Computed values

freestanding (001)-oriented monoclinic ZrO₂ (P21/c) thin film with a thickness of 6 cation layers, 2×1 cell, bare, doped with 2 Al for Zr and 1 O vacancy per 54 Å² cell, dopants in the second cation layer; PBEsol on r2SCAN+rVV10 geometries (remark: the same calculation in r2SCAN+rVV10 missed its lab check; the doped film is only metastable with the dopants in the middle); segregation energy from the film's middle (negative if favorable) -0.389 eV per Al